DFT results

crystal	case	method	remark	result
CH3CH2I adsorbed on Mo(110) with a precoverage of 2.9 (CH3)3CN nm⁻²	supercell area of 1.75 nm²	r2SCAN+rVV10//rev-vdW-DF2	the same calculation in rev-vdW-DF2 missed its lab check on clean surfaces; the clean surface's cell may differ in width	change in adsorption energy from the clean surface (positive if weaker) 0.41 eV
the aqueous cleavage of the Zr-O bond of Zr(OH)2F-OZr(OH)3 (a cluster model of ZrO2) by HF with H3O⁺	3 further explicit waters, etchant at 1 mol/L, its parts already together, a path on which the metal first binds the new group	ωB97M-V/SMD//B3LYP-D4	this method missed its lab check; includes the metal's uptake of water; the metal may hold too few waters; forms with a further bridge, which can be much lower, were left out	electronic energy of the reactant complex relative to the separated reactants -195.3 kJ/mol; electronic energy of the first transition state relative to the separated reactants (Zr-F forms) -181.6 kJ/mol; electronic energy of the first intermediate relative to the separated reactants (with the bond whole and a new group other than water on the metal) -254.4 kJ/mol; electronic energy of the second transition state relative to the separated reactants (2 H transfers) -195.4 kJ/mol; electronic energy of the second intermediate relative to the separated reactants (with the bond whole and a new group other than water on the metal) -265.4 kJ/mol; electronic energy of the third transition state relative to the separated reactants (2 H transfers) -205.4 kJ/mol
isolated system of one neutral silicon atom and one neutral osmium atom	lowest-energy state found, ratio of the interatomic potential to the unscreened nuclear repulsion	scalar-relativistic r2SCAN	not checked against measurements	screening function (0.25 Å apart) 0.162; screening function (0.3 Å apart) 0.124; screening function (0.35 Å apart) 0.0969; screening function (0.4 Å apart) 0.0770; screening function (0.45 Å apart) 0.0615; screening function (0.5 Å apart) 0.0493
clean TiN(100) surface	tricarbonyl(trimethylenemethane)ruthenium adsorbed on a full inhibitor layer of hexafluoroacetylacetone (enol) (bound by Hhfac → C5HO2F6* + ½ H2; 2.8 per nm²), surface cell area 1.78 nm²	r2SCAN+rVV10	not checked against measurements; its electronic state is in doubt	molecular adsorption energy (negative if bound) -0.46 eV
bare C54-TiSi2(001)	reaction MoO2Cl2 → MoO2Cl* + Cl* at a full inhibitor layer of ethanol (bound by EtOH → C2H5O* + H*; 5.1 per nm²), less one molecule per cell,, 1.57 nm² cell, gas at 10 Pa	transition-state theory on rev-vdW-DF2//r2SCAN+rVV10	not checked against measurements; an unconfirmed saddle; other bonds change too; the inhibitors move aside, over an unknown barrier; the slab has a lower form; with estimated vibrations	Arrhenius activation energy of the reaction from the adsorbed state (400 °C) 0.64 eV; log10 of the rate constant of the reaction from the adsorbed state in s⁻¹ (400 °C) 8.4; log10 of the reverse rate constant in s⁻¹ (400 °C) 3.6; log10 of the forward rate per site in s⁻¹, ignoring the reverse reaction (400 °C) 4.1
Hf(MeCp)(NH) adsorbed on Hf/N-terminated HfN(100)	-	rev-vdW-DF2	this method missed its lab check	formation energy (against Hf(s), CH4(g), NH3(g) and H2(g)) 3.47 eV
α-cristobalite SiO2(101) with 4.9 × 10¹⁴ F atoms per cm²	ligand transfer F* + GeCl4 → Cl* + GeFCl3, which hands Cl to a top Si atom (originally bonded to 3 O and 1 F), 1.63 nm² supercell	ωB97M-V//r2SCAN+rVV10	r2SCAN+rVV10 missed its lab check on barriers	activation barrier (from the adsorbed state) 2.13 eV; transition-state energy (relative to the separated reactants) 1.73 eV; reverse barrier (from the adsorbed products) 1.42 eV; overall barrier (largest rise from any state to a later one, desorption included) 2.13 eV
tetragonal (P42/nmc) HfO2 with Ca on 9.38% of the cation sites and compensating vacancies on 4.69% of the O sites	stress-free, one quasi-random Hf29Ca3O61 cell	r2SCAN+rVV10	the tetragonal cell is distorted, and is tetragonal only on average; nearer to cubic than to tetragonal	effective coordination number of Ca 6.6; mean bond length of Ca 2.364 Å; effective coordination number of Hf 6.7; mean bond length of Hf 2.133 Å; effective coordination number of O 3.5; mean bond length of O 2.143 Å